Simulation summary

| Crystal | Space group | System | Theory | Remark | Result |
|---|---|---|---|---|---|
| LaBi | P4/mmm | at 6 GPa | WC | - | near-Fermi-level density of states (DOS, window half-width ≈ 0.2 eV) 0.475 states/eV per atom |
| Hf2PdSi2 | C2/m | on the lattice of Hf2CoSi2 | r2SCAN | - | near-Fermi-level density of states (DOS, window half-width ≈ 0.2 eV) 0.368 states/eV per atom |
| L12 VCo₃ | - | +1.6% biaxial strain in the (001) plane | LDA | - | near-Fermi-level density of states (DOS, window half-width ≈ 0.2 eV) 0.892 states/eV per atom; average vF 2.759 10⁵ m/s; energy relative to the unstrained structure 7.332 meV atom⁻¹; average in-plane stress (tensile positive) 7.126 GPa |
| Sc₄Ag₂MgAl | R-3m, rhombohedral | +0.75% uniaxial strain along [11-20] | PBEsol | - | near-Fermi-level density of states (DOS, window half-width ≈ 0.2 eV) 1.065 states/eV per atom; energy relative to the unstrained structure 0.291 meV atom⁻¹; uniaxial stress (tension positive) 0.635 GPa |
| Co₂Al₂Si | P-3m1, trigonal | - | HSE06 | - | near-Fermi-level density of states (DOS, window half-width ≈ 0.2 eV) 0.425 states/eV per atom; G_Hill 104.0 GPa; Young's modulus (Voigt–Reuss–Hill average) 261.7 GPa; C11 316.2 GPa; C12 144.2 GPa; C13 95.97 GPa |
| Zr₃W₂ | I4/mmm, tetragonal | +1.6% uniaxial strain along [001], other dimensions held | OFR2 | - | near-Fermi-level density of states (DOS, window half-width ≈ 0.2 eV) 1.485 states/eV per atom; energy relative to the unstrained structure 2.126 meV atom⁻¹; uniaxial stress (tension positive) 2.332 GPa |
| BaVO₂H | P4/mmm, tetragonal | - | LDA | - | near-Fermi-level density of states (DOS, window half-width ≈ 0.2 eV) 0.562 states/eV per atom; electron spin polarization in an energy window around EF -1.40 %; largest on-site spin moment 0.388 Bohr magnetons |
| Zn2InSb2 | P-3m1 | - | HSE06 | - | near-Fermi-level density of states (DOS, window half-width ≈ 0.2 eV) 0.296 states/eV per atom |
| SnPtS₃Te | P3m1, trigonal | - | rev-vdW-DF2 | - | near-Fermi-level density of states (DOS, window half-width ≈ 0.2 eV) 0.397 states/eV per atom; G_Hill 14.88 GPa; Young's modulus (Voigt–Reuss–Hill average) 38.91 GPa; C11 84.81 GPa; C12 24.19 GPa; C13 23.56 GPa |
| Nb₃CrAl₂Si₂ | P3m1, trigonal | - | HSE06 | - | near-Fermi-level density of states (DOS, window half-width ≈ 0.2 eV) 0.466 states/eV per atom |
| Au₃Ag₄ | I4/mmm, tetragonal | - | r2SCAN | - | near-Fermi-level density of states (DOS, window half-width ≈ 0.2 eV) 0.249 states/eV per atom |
| TaVGe | Imma, orthorhombic | -0.8% uniaxial strain along [100] | PBEsol | - | near-Fermi-level density of states (DOS, window half-width ≈ 0.2 eV) 0.716 states/eV per atom; energy relative to the unstrained structure 0.661 meV atom⁻¹; uniaxial stress (tension positive) -1.869 GPa |
| Ru₃Cu₂Co₂ | C2/m, monoclinic | - | PBEsol | - | near-Fermi-level density of states (DOS, window half-width ≈ 0.2 eV) 1.124 states/eV per atom; electron spin polarization in an energy window around EF -16.00 %; largest on-site spin moment 1.244 Bohr magnetons |
| ordered PtIn₀.₂Al₀.₈ | P4/mmm, tetragonal | - | r²SCAN+rVV10 | - | near-Fermi-level density of states (DOS, window half-width ≈ 0.2 eV) 0.278 states/eV per atom |
| Ni3CuAl2 | P3m1 | - | HISS | - | near-Fermi-level density of states (DOS, window half-width ≈ 0.2 eV) 0.354 states/eV per atom |
| Pb2HgSe3 | Immm | - | vdW-DF-C09 | - | near-Fermi-level density of states (DOS, window half-width ≈ 0.2 eV) 0.105 states/eV per atom |
| VCu | P4/mmm | - | HSE06 | - | near-Fermi-level density of states (DOS, window half-width ≈ 0.2 eV) 0.748 states/eV per atom; average vF 5.293 10⁵ m/s; C11 323.4 GPa; C12 62.55 GPa; C13 143.7 GPa; C33 223.9 GPa |
| D019 Ni₃In | - | - | mBEEF | - | near-Fermi-level density of states (DOS, window half-width ≈ 0.2 eV) 0.668 states/eV per atom; electron spin polarization in an energy window around EF -39.01 %; largest on-site spin moment 0.441 Bohr magnetons |
| In₄NAs₃ | Pmm2, orthorhombic | +1.5% biaxial strain in the (001) plane | vdW-DF3-opt2 | - | near-Fermi-level density of states (DOS, window half-width ≈ 0.2 eV) 0.043 states/eV per atom |
| IrSe₂ | P4₂/mnm, tetragonal | - | r2SCAN | - | near-Fermi-level density of states (DOS, window half-width ≈ 0.2 eV) 1.128 states/eV per atom |
| LaFeIrSi₂ | I-4m2, tetragonal | - | MS-PBEl | - | near-Fermi-level density of states (DOS, window half-width ≈ 0.2 eV) 0.492 states/eV per atom |
| Sr₂Au₃AlSi₄ | P-4m2, tetragonal | - | WC | - | near-Fermi-level density of states (DOS, window half-width ≈ 0.2 eV) 0.289 states/eV per atom |
| Sc₃AuIn₂ | P4/mmm, tetragonal | - | HSEsol | - | near-Fermi-level density of states (DOS, window half-width ≈ 0.2 eV) 0.582 states/eV per atom |
| HfTiCSi | R3m, rhombohedral | - | rev-vdW-DF2 | - | near-Fermi-level density of states (DOS, window half-width ≈ 0.2 eV) 0.415 states/eV per atom; average vF 4.696 10⁵ m/s |
| MoSi2-type Ti2Pd | I4/mmm | - | LAK | - | near-Fermi-level density of states (DOS, window half-width ≈ 0.2 eV) 0.582 states/eV per atom; average vF 4.564 10⁵ m/s |
| rock-salt InTe | - | +2% uniaxial strain along [110], other dimensions held | r²SCAN+D3(BJ) | - | near-Fermi-level density of states (DOS, window half-width ≈ 0.2 eV) 0.468 states/eV per atom; average vF 9.642 10⁵ m/s; energy relative to the unstrained structure 2.042 meV atom⁻¹; uniaxial stress (tension positive) 1.322 GPa |
| MgMnAu₂ | Fm-3m, cubic | - | WC | - | near-Fermi-level density of states (DOS, window half-width ≈ 0.2 eV) 0.442 states/eV per atom; average vF 8.056 10⁵ m/s; electron spin polarization in an energy window around EF -33.35 %; largest on-site spin moment 3.737 Bohr magnetons |
| CrCu₂ | I4/mmm, tetragonal | - | PBEsol | not the ground state; doubtful | near-Fermi-level density of states (DOS, window half-width ≈ 0.2 eV) 0.815 states/eV per atom; average vF 3.509 10⁵ m/s; G_Hill 63.40 GPa; Young's modulus (Voigt–Reuss–Hill average) 172.3 GPa; C11 384.7 GPa; C12 79.55 GPa |
| Co₃Ni₄ | C2/m, monoclinic | - | PBEsol+SOC | - | near-Fermi-level density of states (DOS, window half-width ≈ 0.2 eV) 1.140 states/eV per atom; largest on-site spin moment 1.693 Bohr magnetons; largest single-atom μ_orb (magnitude) 0.075 Bohr magnetons |
| Rh₄Ni₃ | Cm, monoclinic | - | r2SCAN | - | near-Fermi-level density of states (DOS, window half-width ≈ 0.2 eV) 1.208 states/eV per atom; electron spin polarization in an energy window around EF -18.48 %; largest on-site spin moment 0.894 Bohr magnetons |
| TiPdGe | P-6m2, hexagonal | - | OFR2 | - | near-Fermi-level density of states (DOS, window half-width ≈ 0.2 eV) 0.519 states/eV per atom |
| Ba₂Cu₂PSbF₂ | P4mm, tetragonal | on the lattice of Ba2Cu2AsSbF2 | LAK | - | near-Fermi-level density of states (DOS, window half-width ≈ 0.2 eV) 0.337 states/eV per atom |